formula & space group & system & functional & remark & result & observed \\
\hline
HfWN2 & P-6 & - & MS1 & - & density of states within about 0.4 eV of the Fermi level 0.161 states/eV per atom & - \\
magnesium lead sulfide Mg$_{3}$Pb$_{4}$S$_{7}$ & R$\bar{3}$m, #166 & - & PBEsol & - & density of states within about 0.4 eV of the Fermi level 0.044 states/eV per atom & - \\
MgCdCu3Sn & P63mc & on the lattice of MgCdCu3Ga & r²SCAN & - & density of states within about 0.4 eV of the Fermi level 0.228 states/eV per atom & - \\
hcp Fe & P63/mmc & spins parallel & r²SCAN & doubtful: it relaxed to a cell whose proportions differ from the given one's by over 8% & density of states within about 0.4 eV of the Fermi level 0.991 states/eV per atom; spin polarisation near the Fermi level -73.13 %; largest spin moment on one atom 2.815 μB & Fe (γ, Fm-3m): ordered moment 0.7 μB (for Fe, neutron diffraction) \\
Sc8In2AlGa & Imm2 & - & OFR2 & - & density of states within about 0.4 eV of the Fermi level 1.112 states/eV per atom & - \\
CaAuGa & Pnma & +3.6% shear strain between [001] and [100] & PBEsol & - & density of states within about 0.4 eV of the Fermi level 0.482 states/eV per atom; energy relative to the unstrained cell 1.822 meV/atom; shear stress 0.760 GPa & - \\
zirconium tin platinum selenide ZrSnPt$_{3}$Se$_{10}$ & P3m1, #156 & (0001) in-plane biaxial strain of +0.8% & vdW-DF-C09 & - & density of states within about 0.4 eV of the Fermi level 0.204 states/eV per atom & - \\
Ti-Ni-Al compound TiNiAl$_{6}$ & C2, #5 & - & HSE12s & - & density of states within about 0.4 eV of the Fermi level 0.307 states/eV per atom & - \\
Sc-Pd-Sn-Pb compound Sc$_{4}$Pd$_{4}$SnPb & P4/m, #83 & - & SOGGA11 & - & density of states within about 0.4 eV of the Fermi level 0.514 states/eV per atom & - \\
In$_{5}$AlN$_{4}$P$_{2}$ & P3m1, #156 & ε_[11$\bar{2}$0] = -2%, uniaxial & AM05 & - & density of states within about 0.4 eV of the Fermi level 0.095 states/eV per atom & - \\
iridium aluminum oxide IrAlO$_{4}$ & Pmmn, #59 & - & PBEsol & - & density of states within about 0.4 eV of the Fermi level 0.342 states/eV per atom; energy relative to the I41md order 2.627 meV/atom & - \\
VSn$_{3}$S$_{6}$Se$_{2}$ & C2, #5 & - & PBEsol & - & density of states within about 0.4 eV of the Fermi level 0.380 states/eV per atom; spin polarisation near the Fermi level 45.14 %; largest spin moment on one atom 0.803 μB & - \\
Ba-Sr-Ca-Zn compound Ba$_{5}$Sr$_{3}$Ca$_{2}$Zn$_{2}$ & I4mm, #107 & I4mm-ordered, unlike-pair fraction 29% & r²SCAN & - & density of states within about 0.4 eV of the Fermi level 1.231 states/eV per atom; energy relative to the Imm2 order 8.875 meV/atom & - \\
manganese cobalt germanide Mn$_{3}$Co$_{4}$Ge & Fmmm, #69 & - & PBEsol & doubtful: it relaxed to a cell whose proportions differ from the given one's by over 8% & density of states within about 0.4 eV of the Fermi level 0.603 states/eV per atom; spin polarisation near the Fermi level 79.84 %; largest spin moment on one atom 2.909 μB & - \\
barium silver tin selenide BaAg$_{2}$SnSe$_{4}$ & I$\bar{4}$2m, #121 & - & BLYP & - & density of states within about 0.4 eV of the Fermi level 0.041 states/eV per atom & - \\
NbWAl6 & Cmmm & - & r²SCAN & - & density of states within about 0.4 eV of the Fermi level 0.326 states/eV per atom & - \\
titanium zirconium molybdenum sulfide Ti$_{2}$ZrMoS$_{8}$ & P2/m, #10 & ε_[100] = -2.25%, uniaxial & rVV10 & - & density of states within about 0.4 eV of the Fermi level 0.420 states/eV per atom; spin polarisation near the Fermi level 4.52 %; largest spin moment on one atom 0.411 μB; energy relative to the unstrained cell 4.007 meV/atom; uniaxial stress, positive in tension -2.829 GPa & - \\
Ti2Rh8Zn3InGa2 & I4/mmm & - & mBEEF & - & density of states within about 0.4 eV of the Fermi level 0.234 states/eV per atom & - \\
silver indium telluride & Pmn2$_{1}$, #31 & - & r²SCAN & - & density of states within about 0.4 eV of the Fermi level 0.069 states/eV per atom; energy relative to the I-42d order 55.34 meV/atom & - \\
molybdenum carbide Mo$_{6}$C$_{5}$ & C2/m, #12 & - & PBEsol & - & density of states within about 0.4 eV of the Fermi level 0.585 states/eV per atom; shear modulus (Hill average) 127.5 GPa; Young's modulus (Hill average) 321.0 GPa; Poisson's ratio (Hill average) 0.258; longitudinal speed of sound in a polycrystal 6.711 km/s; transverse speed of sound in a polycrystal 3.831 km/s & - \\
Rh-Ni-Ag-Al compound RhNiAg$_{2}$Al$_{4}$ & Imm2, #44 & - & r²SCAN & - & density of states within about 0.4 eV of the Fermi level 0.298 states/eV per atom & - \\
strontium copper zinc arsenide SrCuZnAs$_{2}$ & C2, #5 & - & PBEsol & - & density of states within about 0.4 eV of the Fermi level 0.331 states/eV per atom; energy relative to the I-4m2 order -0.188 meV/atom & - \\
zirconium platinum germanide ZrPtGe & Pnma, #62 & - & PBEsol & - & density of states within about 0.4 eV of the Fermi level 0.288 states/eV per atom & - \\
V4Pd5Pt3 & C2 & +4.5% biaxial strain in the (001) plane, other dimensions held & OFR2 & - & density of states within about 0.4 eV of the Fermi level 0.904 states/eV per atom & - \\